Relaxed structures from a DFT study of aniline adsorbed on AlN(0001), with OH on three in four of the top Al atoms and H2O on the rest

They can include metastable forms and reference structures, such as a clean host or a free molecule. Learned potentials proposed many of the starting structures, and made any amorphous part.

A slab (Al48C6H31N49O12), relaxed in r2SCAN+rVV10 with the first 57 atoms held:
146
Lattice="10.7517 0 0 -5.3759 9.3113 0 0 0 32" pbc="T T F"
H 1.787 0.009 5.001
H -0.886 1.552 5
H 1.787 3.095 5.001
H 7.163 3.113 5
H 4.49 4.656 5.001
H 1.786 6.216 5.001
H 7.163 6.199 5.001
H -0.886 7.76 5.001
H 1.787 9.302 5.001
N 7.169 0.002 6.023
N 4.48 1.552 6.023
N 9.854 1.552 6.022
N 1.793 3.105 6.023
N 7.169 3.102 6.023
N -0.896 4.656 6.023
N 4.478 4.656 6.023
N -3.583 6.209 6.023
N 1.793 6.206 6.023
N -0.898 7.76 6.023
N 4.48 7.759 6.023
N -3.583 9.31 6.023
Al 3.62 0.064 6.588
Al 0.896 1.552 6.617
Al 6.199 1.552 6.587
Al 3.621 3.04 6.587
Al -1.756 3.167 6.588
Al 0.823 4.655 6.587
Al 6.272 4.655 6.618
Al -1.755 6.144 6.587
Al 3.62 6.271 6.587
Al 0.896 7.76 6.617
Al 6.199 7.759 6.587
Al 3.621 9.248 6.588
N 3.584 0 8.482
N 8.96 0 8.482
N 0.896 1.552 8.482
N 6.272 1.552 8.482
N -1.792 3.104 8.482
N 3.584 3.104 8.482
N 0.896 4.656 8.482
N 6.272 4.656 8.482
N -1.792 6.207 8.482
N 3.584 6.207 8.482
N -4.48 7.759 8.482
N 0.896 7.759 8.482
Al 1.792 0 9.071
Al 7.168 0 9.071
Al -0.896 1.552 9.071
Al 4.48 1.552 9.071
Al 1.792 3.104 9.071
Al 7.168 3.104 9.071
Al -0.896 4.656 9.071
Al 4.48 4.656 9.071
Al -3.584 6.207 9.071
Al 1.792 6.207 9.071
Al -0.896 7.759 9.071
Al 4.48 7.759 9.071
N 7.161 3.107 10.95
N -0.89 4.648 10.945
N -3.58 6.2 10.944
N 4.483 7.754 10.95
N 1.778 0.014 10.953
N 4.485 1.55 10.955
N -0.892 1.554 10.955
N 1.796 3.103 10.959
N 4.482 4.653 10.952
N 1.789 6.216 10.953
N -0.896 7.76 10.953
N 1.795 9.308 10.959
Al 3.572 0.005 11.549
Al 0.89 1.569 11.594
Al 6.276 1.555 11.571
Al 3.591 3.101 11.582
Al 8.953 3.106 11.567
Al 0.899 4.659 11.572
Al 6.271 4.658 11.577
Al -1.787 6.192 11.554
Al 3.584 6.203 11.565
Al -4.474 7.752 11.553
Al 0.893 7.761 11.569
Al 3.598 9.308 11.562
N 8.937 3.107 13.436
N 0.908 4.674 13.447
N -1.772 6.184 13.426
N 3.579 6.201 13.443
N -4.461 7.748 13.424
N -1.827 9.305 13.424
N 3.603 9.293 13.444
N 6.287 1.542 13.463
N 0.882 1.583 13.497
N 3.61 3.087 13.466
N 6.272 4.669 13.452
N 0.874 7.775 13.466
Al 1.764 0.006 14.014
Al -0.929 7.75 13.976
Al 4.499 7.735 14.042
Al 1.81 9.309 14.003
Al 4.484 1.517 14.064
Al 9.818 1.563 14.082
Al 1.811 3.136 14.099
Al 7.157 3.12 14.078
Al -0.884 4.628 14.069
Al 4.486 4.661 14.069
Al -3.562 6.202 14.058
Al 1.794 6.219 14.061
O 4.438 1.077 15.762
O 9.516 1.518 15.82
O 1.932 3.313 15.839
O 6.927 3.265 15.816
O -0.864 4.428 15.807
O 4.438 4.758 15.834
O -3.34 6.3 15.817
O 1.829 6.527 15.809
O -1.19 7.757 15.799
O 4.681 7.769 15.806
O -3.871 9.116 15.798
O 1.993 9.081 15.836
H -2.049 7.235 16.011
H 1.997 8.063 16.021
H -4.706 8.543 15.963
H 8.214 0.183 16.137
H 2.823 3.613 16.08
H -1.214 8.709 16.101
H -1.107 2.416 16.173
H 5.216 4.33 16.225
H -0.037 4.679 16.233
H -3.112 5.438 16.195
H 4.79 6.875 16.166
H 2.478 6.004 16.294
H 4.942 1.57 16.416
H 7.479 2.712 16.375
H 1.584 0.49 16.585
H 1.474 2.295 17.372
N 1.643 1.397 17.835
H 3.36 3.416 18.197
H 0.883 1.123 18.445
C 2.927 1.325 18.433
C 3.745 2.452 18.507
C 3.423 0.09 18.849
H -2.584 8.521 18.772
C 5.058 2.333 18.948
H 5.69 3.213 18.981
C 5.559 1.096 19.341
C -0.646 9.291 19.303
H -0.266 8.322 19.604
H 6.584 1.004 19.677

A slab (Al48C6H31N49O12), relaxed in r2SCAN+rVV10 with the first 57 atoms held:
146
Lattice="10.7517 0 0 -5.3759 9.3113 0 0 0 32" pbc="T T F"
H 1.787 0.009 5.001
H -0.886 1.552 5
H 1.787 3.095 5.001
H 7.163 3.113 5
H 4.49 4.656 5.001
H 1.786 6.216 5.001
H 7.163 6.199 5.001
H -0.886 7.76 5.001
H 1.787 9.302 5.001
N 7.169 0.002 6.023
N 4.48 1.552 6.023
N 9.854 1.552 6.022
N 1.793 3.105 6.023
N 7.169 3.102 6.023
N -0.896 4.656 6.023
N 4.478 4.656 6.023
N -3.583 6.209 6.023
N 1.793 6.206 6.023
N -0.898 7.76 6.023
N 4.48 7.759 6.023
N -3.583 9.31 6.023
Al 3.62 0.064 6.588
Al 0.896 1.552 6.617
Al 6.199 1.552 6.587
Al 3.621 3.04 6.587
Al -1.756 3.167 6.588
Al 0.823 4.655 6.587
Al 6.272 4.655 6.618
Al -1.755 6.144 6.587
Al 3.62 6.271 6.587
Al 0.896 7.76 6.617
Al 6.199 7.759 6.587
Al 3.621 9.248 6.588
N 3.584 0 8.482
N 8.96 0 8.482
N 0.896 1.552 8.482
N 6.272 1.552 8.482
N -1.792 3.104 8.482
N 3.584 3.104 8.482
N 0.896 4.656 8.482
N 6.272 4.656 8.482
N -1.792 6.207 8.482
N 3.584 6.207 8.482
N -4.48 7.759 8.482
N 0.896 7.759 8.482
Al 1.792 0 9.071
Al 7.168 0 9.071
Al -0.896 1.552 9.071
Al 4.48 1.552 9.071
Al 1.792 3.104 9.071
Al 7.168 3.104 9.071
Al -0.896 4.656 9.071
Al 4.48 4.656 9.071
Al -3.584 6.207 9.071
Al 1.792 6.207 9.071
Al -0.896 7.759 9.071
Al 4.48 7.759 9.071
N 9.85 1.553 10.943
N 7.162 3.104 10.95
N 4.476 4.655 10.948
N 7.171 6.198 10.949
N 4.486 7.759 10.946
N 1.789 0.007 10.953
N 4.486 1.553 10.961
N 1.795 3.102 10.954
N -0.881 4.651 10.951
N 1.783 6.213 10.958
N -0.899 7.765 10.953
N 1.788 9.305 10.962
Al -4.475 7.755 11.546
Al 3.583 0.008 11.573
Al 0.884 1.561 11.563
Al 6.276 1.553 11.581
Al -1.795 3.109 11.56
Al 3.585 3.102 11.585
Al 6.262 4.65 11.562
Al 0.908 4.65 11.592
Al -1.779 6.198 11.553
Al 3.581 6.211 11.561
Al 0.883 7.758 11.584
Al 3.589 9.307 11.557
N 0.859 1.554 13.431
N 8.948 3.116 13.426
N 6.255 4.658 13.437
N -1.777 6.184 13.423
N 3.58 6.226 13.428
N -4.456 7.743 13.431
N 3.591 9.295 13.434
N 3.562 0.015 13.463
N 6.296 1.548 13.483
N 3.596 3.1 13.467
N 0.931 4.645 13.489
N 0.859 7.766 13.478
Al 1.765 0.009 13.991
Al 9.815 1.56 14.047
Al -3.569 6.185 13.968
Al 1.805 9.295 14.01
Al 4.49 1.548 14.096
Al 1.803 3.065 14.101
Al 7.172 3.129 14.067
Al -0.879 4.632 14.072
Al 4.464 4.676 14.063
Al 1.801 6.221 14.07
Al -0.945 7.75 14.074
Al 4.495 7.749 14.051
O 1.451 0.009 15.81
O 4.493 1.414 15.839
O 9.554 1.512 15.786
O 1.848 2.665 15.826
O 7.071 3.386 15.815
O -0.87 4.485 15.814
O 4.345 4.966 15.773
O -3.412 6.079 15.812
O 1.862 6.49 15.823
O -1.264 7.6 15.799
O 4.69 7.882 15.808
O 1.989 9.041 15.84
H 1.983 8.014 16.014
H -4.796 8.812 16.016
H 1.415 0.966 16.093
H 7.35 5.113 16.075
H -2.555 6.547 16.066
H 8.217 0.11 16.154
H -0.926 2.334 16.22
H 2.748 2.651 16.185
H 2.598 6.001 16.232
H 4.758 7.017 16.241
H 5.226 1.833 16.3
H 7.757 2.934 16.317
H -0.273 5.098 16.255
H -1.23 8.428 16.295
H 4.759 4.424 16.452
H 1.164 3.739 17.66
H 0.94 5.315 18.167
H 3.154 2.456 18.395
N 1.403 4.438 18.355
C 3.593 3.434 18.556
C 2.765 4.567 18.568
H 5.582 2.67 18.741
C 4.961 3.56 18.756
C 3.348 5.814 18.831
H 2.718 6.698 18.858
C 5.538 4.806 18.986
C 4.715 5.927 19.035
H 6.606 4.898 19.141
H 5.143 6.905 19.227

A slab (Al48C6H31N49O12), relaxed in r2SCAN+rVV10 with the first 57 atoms held:
146
Lattice="10.7517 0 0 -5.3759 9.3113 0 0 0 32" pbc="T T F"
H 1.787 0.009 5.001
H -0.886 1.552 5
H 1.787 3.095 5.001
H 7.163 3.113 5
H 4.49 4.656 5.001
H 1.786 6.216 5.001
H 7.163 6.199 5.001
H -0.886 7.76 5.001
H 1.787 9.302 5.001
N 7.169 0.002 6.023
N 4.48 1.552 6.023
N 9.854 1.552 6.022
N 1.793 3.105 6.023
N 7.169 3.102 6.023
N -0.896 4.656 6.023
N 4.478 4.656 6.023
N -3.583 6.209 6.023
N 1.793 6.206 6.023
N -0.898 7.76 6.023
N 4.48 7.759 6.023
N -3.583 9.31 6.023
Al 3.62 0.064 6.588
Al 0.896 1.552 6.617
Al 6.199 1.552 6.587
Al 3.621 3.04 6.587
Al -1.756 3.167 6.588
Al 0.823 4.655 6.587
Al 6.272 4.655 6.618
Al -1.755 6.144 6.587
Al 3.62 6.271 6.587
Al 0.896 7.76 6.617
Al 6.199 7.759 6.587
Al 3.621 9.248 6.588
N 3.584 0 8.482
N 8.96 0 8.482
N 0.896 1.552 8.482
N 6.272 1.552 8.482
N -1.792 3.104 8.482
N 3.584 3.104 8.482
N 0.896 4.656 8.482
N 6.272 4.656 8.482
N -1.792 6.207 8.482
N 3.584 6.207 8.482
N -4.48 7.759 8.482
N 0.896 7.759 8.482
Al 1.792 0 9.071
Al 7.168 0 9.071
Al -0.896 1.552 9.071
Al 4.48 1.552 9.071
Al 1.792 3.104 9.071
Al 7.168 3.104 9.071
Al -0.896 4.656 9.071
Al 4.48 4.656 9.071
Al -3.584 6.207 9.071
Al 1.792 6.207 9.071
Al -0.896 7.759 9.071
Al 4.48 7.759 9.071
N 9.851 1.556 10.945
N 7.163 3.108 10.946
N -3.577 6.199 10.948
N 4.485 7.754 10.944
N 1.786 0.008 10.95
N 4.481 1.553 10.956
N 1.793 3.106 10.958
N -0.886 4.656 10.961
N 4.481 4.655 10.95
N 1.788 6.209 10.96
N -0.896 7.764 10.957
N 1.791 9.304 10.954
Al -4.475 7.75 11.548
Al 3.578 0.008 11.559
Al 0.883 1.562 11.562
Al 6.276 1.555 11.56
Al 3.587 3.106 11.578
Al 8.952 3.109 11.568
Al 0.902 4.655 11.598
Al 6.27 4.655 11.577
Al -1.786 6.203 11.573
Al 3.587 6.207 11.569
Al 0.893 7.756 11.573
Al 3.594 9.306 11.551
N 6.285 1.541 13.441
N 0.863 1.558 13.433
N 8.94 3.113 13.442
N 6.268 4.658 13.447
N 3.59 6.215 13.443
N -4.461 7.75 13.418
N 3.596 9.293 13.424
N 3.558 0.011 13.451
N 3.595 3.098 13.463
N 0.919 4.654 13.503
N -1.771 6.209 13.458
N 0.88 7.767 13.464
Al 1.76 0.003 13.978
Al -0.916 7.766 14.031
Al 4.504 7.753 14.049
Al 1.812 9.308 13.99
Al 4.491 1.549 14.053
Al 9.818 1.556 14.05
Al 1.8 3.072 14.086
Al 7.154 3.108 14.08
Al -0.892 4.64 14.077
Al 4.481 4.668 14.076
Al -3.578 6.204 14.066
Al 1.811 6.226 14.082
O 1.505 0.059 15.816
O 4.625 1.286 15.805
O 9.592 1.412 15.79
O 1.801 2.722 15.814
O 6.914 3.009 15.819
O -1.061 4.524 15.812
O 4.351 4.773 15.825
O -3.514 6.269 15.81
O 1.906 6.489 15.831
O 4.731 7.874 15.806
O -0.849 8.084 15.822
O 2.034 9.124 15.826
H 2.083 8.133 16.038
H -4.749 8.88 16.008
H -0.78 9.115 15.969
H 8.253 0.287 16.082
H 1.466 1.027 16.071
H -2.812 5.683 16.13
H 5.415 1.723 16.168
H 2.65 6.011 16.226
H 5.007 7.023 16.175
H -1.08 2.251 16.262
H 2.565 3.061 16.293
H 5.107 4.369 16.269
H 7.607 3.379 16.373
H -0.346 4.784 16.4
H -1.367 7.699 16.609
H -3.063 7.379 17.788
N -2.084 7.344 18.049
H 7.104 5.208 18.435
C -1.681 6.063 18.509
C -2.597 5.019 18.625
H 0.389 6.628 18.611
C -0.327 5.823 18.742
H -1.843 8.097 18.682
C -2.155 3.74 18.944
H 7.878 2.931 19.014
C 0.104 4.545 19.072
C -0.806 3.495 19.164
H 1.16 4.364 19.23
H -0.463 2.495 19.398

A slab (Al48C6H31N49O12), relaxed in r2SCAN+rVV10 with the first 57 atoms held:
146
Lattice="10.7517 0 0 -5.3759 9.3113 0 0 0 32" pbc="T T F"
H 1.787 0.009 5.001
H -0.886 1.552 5
H 1.787 3.095 5.001
H 7.163 3.113 5
H 4.49 4.656 5.001
H 1.786 6.216 5.001
H 7.163 6.199 5.001
H -0.886 7.76 5.001
H 1.787 9.302 5.001
N 7.169 0.002 6.023
N 4.48 1.552 6.023
N 9.854 1.552 6.022
N 1.793 3.105 6.023
N 7.169 3.102 6.023
N -0.896 4.656 6.023
N 4.478 4.656 6.023
N -3.583 6.209 6.023
N 1.793 6.206 6.023
N -0.898 7.76 6.023
N 4.48 7.759 6.023
N -3.583 9.31 6.023
Al 3.62 0.064 6.588
Al 0.896 1.552 6.617
Al 6.199 1.552 6.587
Al 3.621 3.04 6.587
Al -1.756 3.167 6.588
Al 0.823 4.655 6.587
Al 6.272 4.655 6.618
Al -1.755 6.144 6.587
Al 3.62 6.271 6.587
Al 0.896 7.76 6.617
Al 6.199 7.759 6.587
Al 3.621 9.248 6.588
N 3.584 0 8.482
N 8.96 0 8.482
N 0.896 1.552 8.482
N 6.272 1.552 8.482
N -1.792 3.104 8.482
N 3.584 3.104 8.482
N 0.896 4.656 8.482
N 6.272 4.656 8.482
N -1.792 6.207 8.482
N 3.584 6.207 8.482
N -4.48 7.759 8.482
N 0.896 7.759 8.482
Al 1.792 0 9.071
Al 7.168 0 9.071
Al -0.896 1.552 9.071
Al 4.48 1.552 9.071
Al 1.792 3.104 9.071
Al 7.168 3.104 9.071
Al -0.896 4.656 9.071
Al 4.48 4.656 9.071
Al -3.584 6.207 9.071
Al 1.792 6.207 9.071
Al -0.896 7.759 9.071
Al 4.48 7.759 9.071
N 7.161 3.107 10.95
N -0.89 4.649 10.945
N -3.581 6.201 10.944
N 4.483 7.754 10.95
N 1.778 0.014 10.953
N -0.892 1.554 10.955
N 4.485 1.55 10.955
N 1.796 3.104 10.959
N 4.482 4.653 10.952
N 1.789 6.217 10.953
N -0.896 7.761 10.953
N 1.795 9.308 10.959
Al 3.572 0.006 11.549
Al 0.89 1.569 11.594
Al 6.276 1.556 11.571
Al 3.591 3.101 11.582
Al 8.953 3.106 11.567
Al 0.899 4.659 11.572
Al 6.271 4.658 11.577
Al -1.788 6.192 11.554
Al 3.584 6.203 11.565
Al -4.474 7.753 11.553
Al 0.893 7.761 11.568
Al 3.597 9.308 11.562
N 8.937 3.107 13.436
N 0.908 4.675 13.446
N -1.772 6.185 13.426
N 3.579 6.202 13.443
N -4.461 7.749 13.424
N -1.827 9.307 13.424
N 3.602 9.294 13.444
N 6.287 1.543 13.463
N 0.881 1.583 13.496
N 3.61 3.088 13.467
N 6.271 4.67 13.452
N 0.873 7.776 13.466
Al 1.764 0.007 14.015
Al 4.499 7.736 14.042
Al -0.929 7.751 13.976
Al 1.81 9.309 14.003
Al 4.484 1.518 14.065
Al 9.818 1.563 14.081
Al 1.81 3.137 14.097
Al 7.156 3.121 14.079
Al -0.884 4.629 14.069
Al 4.486 4.662 14.07
Al -3.562 6.203 14.059
Al 1.794 6.219 14.061
O 4.437 1.081 15.763
O 9.515 1.52 15.819
O 1.925 3.309 15.837
O 6.924 3.266 15.816
O -0.865 4.431 15.808
O 4.437 4.763 15.834
O -3.339 6.302 15.817
O 1.832 6.527 15.809
O -1.189 7.761 15.799
O 4.682 7.771 15.806
O -3.872 9.118 15.799
O 1.993 9.08 15.836
H -2.048 7.24 16.012
H 1.998 8.062 16.02
H -4.707 8.545 15.963
H 8.213 0.183 16.137
H 2.817 3.603 16.084
H -1.214 8.714 16.099
H -1.111 2.418 16.171
H 5.212 4.333 16.227
H -0.036 4.678 16.231
H -3.11 5.441 16.196
H 4.792 6.877 16.165
H 2.486 6.006 16.29
H 4.94 1.574 16.417
H 7.473 2.712 16.377
H 1.579 0.492 16.584
H 1.434 2.295 17.384
N 1.628 1.401 17.842
H 3.291 3.465 18.197
C 2.919 1.362 18.428
H 0.881 1.107 18.458
C 3.706 2.51 18.498
C 3.452 0.139 18.834
H -2.531 8.554 18.762
C 5.027 2.426 18.922
H 5.635 3.323 18.952
C 4.767 0.063 19.273
C 5.566 1.202 19.305
H 6.597 1.136 19.629
H -0.199 8.416 19.567
